Calculated properties

rhombohedral magnesium cadmium mercury telluride (MgCd2Hg2Te5) [No. 160], (11-20) surface, slab thickness = 4.6 Å by HSE06 => VBM depth below vacuum 5.77 eV
Cd2Hg2ZnS5 [Cm], (010) surface, 4.1 Å film by r²SCAN => VBM depth below vacuum 6.03 eV
tetragonal sodium silver indium telluride (NaAgIn2Te4) [No. 121], (100) surface, slab thickness = 12.8 Å by r²SCAN => VBM depth below vacuum 5.00 eV
monoclinic yttrium bismuth oxide (YBiO4) [No. 15], (010) surface, slab thickness = 5.5 Å by r²SCAN => VBM depth below vacuum 7.18 eV
rhombohedral rubidium niobium chloride (RbNbCl6) [No. 166], (11-20) surface, slab thickness = 4.8 Å by HSE12s => VBM depth below vacuum 8.54 eV
monoclinic Sr2SnO2S2(010) surface [No. 12], slab thickness = 9.5 Å by HSE06 => VBM depth below vacuum 4.20 eV
orthorhombic Rb3TaSe2Po2(110) surface [No. 42], slab thickness = 21.2 Å by HSE06 => VBM depth below vacuum 5.20 eV
PbSn2Se2Te [P3m1], (11-20) surface, 4.3 Å film by HISS+SOC => VBM depth below vacuum 5.24 eV